Simulation summary

fcc Cu(111) / 3 atomic planes of Ta-terminated rock-salt TaN(111) / hcp Ru(0001) junction, written from the bottom layer up, lattice-matched with 13:9:12 surface cells, strains up to 1.4%, close-packed rows misoriented by 14° at the lower interface and 30° at the upper by PBEsol (remark: the same calculation in r2SCAN missed its lab check; an idealized interface) -> work of adhesion (W_adh) of the TaN interlayer to the lower Cu 4.25 J m⁻², work of adhesion per unit area of the upper Ru to the TaN 5.88 J m⁻²
fcc Cu(111) capped by fcc Ir(111), bottom-up sequence, lattice matching 13:12 (surface cells), largest strain 1.7%, in-plane rotation of close-packed rows 16° per successive crystal by PBEsol (remark: the same calculation in r2SCAN missed its lab check; an idealized interface) -> Wad of the Cu/Ir interface with Cu below 3.57 J m⁻²
Al-terminated θ-CuAl2(110) / 4 atomic planes of W2N (fcc metal with ordered N in half of its octahedral holes)(001) / Al-terminated θ-CuAl2(110) junction, written from the bottom layer up, lattice-matched with 5:6:5 surface cells, strains up to 3.7%, close-packed rows misoriented by 16° at the lower interface and 16° at the upper by PBEsol (remark: the same calculation in r2SCAN missed its lab check; an idealized interface; a lower structure may exist) -> adhesion work between W2N and the top CuAl2 2.38 J m⁻²
fcc Cu(111) / L12 Al3Li(111) junction, bottom-up sequence, lattice matching 19:4 (surface cells), largest strain 1.3%, in-plane rotation of close-packed rows 23° per successive crystal by PBEsol (remark: the same calculation in r2SCAN missed its lab check; an idealized interface; a layer is distorted or partly rebuilt) -> Cu/Al3Li work of adhesion, Cu lower and Al3Li upper 2.52 J m⁻²
hcp Ru(0001) / Zr-terminated CuAl2-type Zr2Si(110) junction, bottom-up sequence, lattice matching 4:1 (surface cells), largest strain 1%, in-plane rotation of close-packed rows 27° per successive crystal by RPBE (remark: the same calculation in r2SCAN missed its lab check; an idealized interface) -> Ru/Zr2Si work of adhesion, Ru lower and Zr2Si upper 3.55 J m⁻²
hcp-Ru(0001)/rocksalt-TiC(001) (4 atomic layers)/hcp-Ru(0001) junction, written from the bottom layer up, lattice-matched with 15:10:15 surface cells, strains up to 1.8%, close-packed rows misoriented by 4° at the lower interface and 4° at the upper by RPBE (remark: the same calculation in r2SCAN missed its lab check; an idealized interface) -> work of adhesion per unit area of the upper Ru to the TiC 2.61 J m⁻²
rock-salt ZrN(001) / hcp Ru(0001) junction, bottom-up sequence, lattice matching 3:5 (surface cells), largest strain 1.1%, in-plane rotation of close-packed rows 14° per successive crystal by PBEsol (remark: the same calculation in r2SCAN missed its lab check; an idealized interface) -> work of adhesion of Ru on ZrN 2.48 J m⁻²
fcc Cu(001) / Al-terminated CsCl-type RuAl(001) junction, bottom-up sequence, lattice matching 13:10 (surface cells), largest strain 1.7%, in-plane rotation of close-packed rows 15° per successive crystal by r2SCAN (remark: this method missed its lab check; an idealized interface) -> Cu/RuAl work of adhesion, Cu lower and RuAl upper 2.30 J m⁻²
the bcc Mo(110) / 1 atomic plane of hcp Ti(0001) / bcc Mo(110) junction, listed from the bottom up, matched at 15:14:15 surface cells, strained by up to 0.9%, close-packed rows parallel by RPBE (remark: the same calculation in r2SCAN missed its lab check; an idealized interface; a layer is distorted or partly rebuilt) -> Ti/upper Mo interface work of adhesion 4.53 J m⁻²
hcp Ru(0001) / Os2Al3-type Os2Al3(110) junction, bottom-up sequence, lattice matching 15:3 (surface cells), largest strain 1.3%, in-plane rotation of close-packed rows 26° per successive crystal by r2SCAN (remark: this method missed its lab check; an idealized interface) -> Ru/Os2Al3 work of adhesion, Ru lower and Os2Al3 upper 4.31 J m⁻²
fcc-Cu(111)/B20-PtAl(001) interface, bottom-up sequence, lattice matching 17:4 (surface cells), largest strain 1.9%, in-plane rotation of close-packed rows 6° per successive crystal by r2SCAN (remark: this method missed its lab check; an idealized interface) -> Cu/PtAl work of adhesion, Cu lower and PtAl upper 2.32 J m⁻²
Ru2Al3(110) (Os2Al3-type) / TaN(111) (rock-salt, 7 atomic layers, Ta-terminated) / Ru2Al3(110) (Os2Al3-type) stack, written from the bottom layer up, lattice-matched with 4:15:4 surface cells, strains up to 3.2%, close-packed rows misoriented by 11° at the lower interface and 11° at the upper by PBEsol (remark: the same calculation in r2SCAN missed its lab check; an idealized interface) -> adhesion work between TaN and the top Ru2Al3 4.76 J m⁻²